DFT results

Within HSE06, ScS2 in C2/m is found to have an elastic Debye temperature θ_D of 450.7 K.
Y2PtZn in P4/mmm (lattice parameters set to Y2NiZn values) was studied in PBEsol, where its elastic Debye temperature θ_D equals 273.5 K.
Within r²SCAN, Na3ClBr2 in P-3m1 is found to have an elastic Debye temperature θ_D of 251.7 K.
NbZn2Tl in P4/mmm was studied in PBEsol, where its elastic Debye temperature θ_D equals 325.1 K.
Ti2Nb7 in C2/m (pressurized to 2 GPa) was studied in r²SCAN, where its elastic Debye temperature θ_D equals 265.5 K.
Within r²SCAN, IrBiTe in Pmn21 is found to have an elastic Debye temperature θ_D of 263.1 K.
Within PBEsol, AuAg2Bi4 in C2/m (lattice parameters set to AuAg2Sn4 values) is found to have an elastic Debye temperature θ_D of 127.8 K.
Mn2HfWO8 in Cmmm was studied in PBEsol, where its elastic Debye temperature θ_D equals 473.4 K.
Within PET-MAD-S 1.6 (machine-learned potential), Ga2AlSb2As in C2221 is found to have an elastic Debye temperature θ_D of 282.7 K.
SrPb2Te3 in P-3m1 was studied in HSE12, where its elastic Debye temperature θ_D equals 187.8 K.
Y2OsNiGe4 in Amm2 was studied in r²SCAN, where its elastic Debye temperature θ_D equals 224.4 K.
Sc5Ir6Al in Immm was studied in PBEsol, where its elastic Debye temperature θ_D equals 353.6 K.
Within r²SCAN, Y3ZrAs4 in Cmmm is found to have an elastic Debye temperature θ_D of 378.5 K.
LiZn2AlSe4 in I-4 (lattice parameters set to LiCd2AlSe4 values) was studied in HSE06, where its elastic Debye temperature θ_D equals 271.0 K.
Within PET-OMat-S (machine-learned potential), NiGeO3 in R-3 (R-3 order with 62% unlike pairs) (remark: not the ground state) is found to have an elastic Debye temperature θ_D of 473.3 K.
ordered Cs0.5K0.5PbAs in P3m1 was studied in PBEsol, where its elastic Debye temperature θ_D equals 149.7 K.
Mg2FePN4 in Fmm2 was studied in MACE-MPA-0 (machine-learned potential), where its elastic Debye temperature θ_D equals 661.9 K.
BaAuF5 in P-1 was studied in PBEsol, where its elastic Debye temperature θ_D equals 156.2 K.
Na3BrI2 in Imm2 was studied in PBEsol, where its elastic Debye temperature θ_D equals 68.91 K.
Within PET-MAD-S 1.6 (machine-learned potential), TaNb2MoC4 in P-1 (atomic ordering with P-1 symmetry) is found to have an elastic Debye temperature θ_D of 572.3 K.
Pt6Cu2Zn in Fmmm (lattice parameters set to Au6Cu2Zn values) was studied in PBEsol, where its elastic Debye temperature θ_D equals 217.9 K.
Within HSE06, LiCa2AlSe4 in I-4 is found to have an elastic Debye temperature θ_D of 188.9 K.
Within PBEsol, ZnPb2S2Se in C2 is found to have an elastic Debye temperature θ_D of 210.3 K.
Bi3O4Br in P4/mmm was studied in r²SCAN, where its elastic Debye temperature θ_D equals 251.8 K.